Relaxed structures from a DFT study of these cases:
- a regular Ge-Ge bond with added F near the interface of GeO2 on Ge(001)
- a regular Ge-Ge bond near the interface of GeO2 on Ge(001)

They can include metastable forms and reference structures, such as a clean host or a free molecule. Learned potentials proposed many of the starting structures, and made any amorphous part.

A periodic cell (FGe124H6O63, net moment 1 μB), relaxed in HSE06:
194
Lattice="11.3532 0 0 0 11.3532 0 0.4811 -0.3806 28.5721" pbc="T T T"
O 4.992 4.846 0.146
H 4.31 9.305 0.071
O 5.799 0.55 0.582
O 8.571 8.234 0.818
O 3.149 2.825 0.859
H 11.15 5.428 1.033
Ge 7.201 1.352 1.328
Ge 2.021 7.423 1.294
Ge 9.757 9.471 1.329
Ge 1.959 1.647 1.46
Ge 4.268 4.026 1.533
Ge 10.178 4.361 1.538
Ge 3.844 9.165 1.504
Ge 7.444 7.11 1.663
Ge 0.183 8.384 2.665
Ge 3.034 11.172 2.724
Ge 8.592 11.181 2.666
Ge 0.165 2.744 2.765
Ge 5.902 2.774 2.839
Ge 2.929 5.629 2.762
Ge 5.722 8.347 2.863
Ge 8.729 5.588 3.031
Ge 10.057 1.256 4.096
Ge 4.475 1.246 4.169
Ge 1.536 4.19 4.202
Ge 1.506 9.866 4.157
Ge 7.171 9.851 4.179
Ge 7.247 4.158 4.32
Ge 4.382 6.903 4.284
Ge 10.203 7.036 4.273
Ge 3.006 2.716 5.537
Ge 8.694 2.68 5.606
Ge 2.946 8.414 5.586
Ge 8.661 8.447 5.57
Ge 0.097 11.246 5.593
Ge 5.799 5.535 5.713
Ge 0.184 5.573 5.692
Ge 5.838 11.245 5.668
Ge 1.556 1.321 6.97
Ge 10.087 4.125 7.036
Ge 7.257 7.015 7.011
Ge 4.384 9.811 7.023
Ge 10.049 9.838 7.04
Ge 7.27 1.301 7.063
Ge 4.38 4.091 7.066
Ge 1.592 6.995 7.077
Ge 2.961 -0.101 8.401
Ge 0.166 2.717 8.44
Ge 8.652 5.569 8.411
Ge 5.824 8.405 8.441
Ge 11.479 8.406 8.441
Ge 8.663 -0.113 8.491
Ge 5.827 2.702 8.464
Ge 2.993 5.549 8.481
Ge 7.242 4.165 9.838
Ge 10.057 6.975 9.849
Ge 1.566 9.825 9.829
Ge 4.374 1.292 9.852
Ge 10.109 1.305 9.88
Ge 1.563 4.123 9.891
Ge 4.43 6.975 9.876
Ge 7.222 9.822 9.889
Ge 8.683 2.773 11.236
Ge 2.998 8.425 11.247
Ge 5.765 -0.121 11.276
Ge 11.534 -0.134 11.277
Ge 2.993 2.704 11.314
Ge 5.822 5.535 11.291
Ge 11.482 5.566 11.257
Ge 8.641 8.382 11.287
Ge 7.188 1.385 12.578
Ge 1.577 6.989 12.627
Ge 1.6 1.241 12.733
Ge 4.402 4.142 12.742
Ge 10.092 4.159 12.704
Ge 7.21 6.963 12.71
Ge 4.358 9.833 12.745
Ge 10.11 9.793 12.671
Ge 8.595 -0.076 13.882
Ge 5.822 2.701 14.146
Ge 11.539 2.704 14.064
Ge 2.941 5.59 14.093
Ge 8.643 5.569 14.119
Ge 11.532 8.337 14.098
Ge 5.74 8.351 14.118
Ge 2.976 -0.146 14.273
Ge 9.977 1.29 15.318
Ge 7.251 9.853 15.299
Ge 1.62 4.092 15.503
Ge 7.222 4.173 15.548
Ge 10.158 6.902 15.531
Ge 4.258 7.016 15.613
Ge 4.479 1.264 15.663
Ge 1.545 9.663 15.672
Ge 9.116 8.888 16.492
Ge 11.436 -0.026 16.699
F 1.395 1.183 16.759
Ge 8.898 2.904 16.773
Ge 6 -0.213 16.897
Ge 11.34 5.238 16.878
Ge 5.633 5.473 16.879
Ge 3.325 3.035 16.958
O 10.077 4.084 17.301
Ge 2.957 8.386 17.288
O 4.51 4.258 17.505
H 6.921 0.623 17.784
O 8.461 8.87 18.136
H 0.56 5.649 18.213
O 6.382 6.441 18.172
O 10.735 0.059 18.315
O 8.437 2.175 18.322
Ge 4.69 9.747 18.401
O 2.639 2.55 18.498
O 2.114 7.41 18.579
O 10.699 7.505 19.305
O 3.973 11.095 19.29
O 6.805 3.95 19.607
Ge 9.232 8.42 19.631
O 5.519 8.744 19.611
O 1.135 9.722 19.645
Ge 6.383 7.237 19.73
Ge 8.289 3.029 19.827
Ge 0.974 7.989 19.783
Ge 11.117 10.778 19.886
Ge 2.694 3.037 20.149
O 9.711 3.966 20.16
O 3.919 4.243 20.382
O 7.991 7.496 20.397
O 1.195 3.811 20.549
O 9.757 9.848 20.494
Ge 5.586 4.451 20.772
Ge 4.014 0.263 20.94
O 11.575 0.697 20.946
O 5.721 6.176 20.962
O 2.948 1.618 21.126
O 8.079 1.923 21.155
Ge 11 3.892 21.328
O 5.644 0.731 21.351
O 1.217 7.583 21.46
O 3.542 10.269 21.926
Ge 6.628 1.932 22.127
O 10.892 5.409 22.134
O 5.963 3.548 22.215
Ge 11.307 1.071 22.631
O 10.722 2.705 22.563
O 5.697 8.432 22.597
Ge 0.423 6.737 22.78
O 10.163 -0.062 23.238
Ge 4.449 9.522 23.203
O 10.451 7.554 23.622
O 1.354 1.008 23.668
O 3.43 2.914 23.678
O 7.711 6.432 23.705
O 7.03 1.537 23.756
Ge 6.125 7.186 23.77
O 1.722 6.29 23.86
O 4.678 6.164 23.963
H 3.934 3.615 24.1
O 3.257 8.646 24.125
O 5.078 10.837 24.161
Ge 3.194 6.956 24.548
Ge 2.119 2.262 24.611
Ge 9.24 6.724 24.607
O 7.97 10.382 24.604
Ge 6.607 0.116 24.659
Ge 9.576 -0.282 24.873
O 0.969 3.533 24.902
O 10.038 5.255 25.123
O 6.048 8.229 25.181
O 10.472 9.784 25.609
H 9.569 1 25.682
O 2.796 1.537 26.044
Ge 11.227 4.311 25.991
O 8.73 7.62 26.031
O 6.458 0.664 26.308
O 3.074 6.702 26.273
Ge 7.095 8.003 26.538
O 1.694 10.219 26.485
O 10.366 3.02 26.808
Ge 11.54 9.46 26.917
O 0.483 7.752 26.952
Ge 2.664 0.165 27.091
O 0.847 5.117 27.207
O 6.4 6.599 27.288
Ge 1.742 6.623 27.43
O 6.892 9.441 27.504
O 4.207 10.787 27.453
Ge 5.944 10.93 27.559
O 8.093 4.325 27.69
Ge 9.348 3.219 28.228
Ge 6.937 5.407 28.45
O 1.794 0.648 28.523
O 10.833 9.915 28.452
O 8.621 1.648 28.561
